A Ti-for-Sc substitution (Ti<sub>Sc</sub>) (next to 4 Ni, 1 Pd and 3 Zn) in Sc-Pd-Ni-Zn compound Sc<sub>4</sub>PdNi<sub>2</sub>Zn [No. 166] (on 1 of 16 sublattice sites) was studied in PBEsol, where its DOS within ~0.4 eV of E<sub>F</sub> equals 0.770 states/eV per atom.

The (11-20) surface plane of titanium chromium aluminum nitride Ti<sub>4</sub>CrAlN<sub>2</sub> [No. 187] (t<sub>film</sub> = 5.9 Å) was studied in PET-OMat-S (machine-learned potential), where its surface energy γ equals 1.98 J/m2.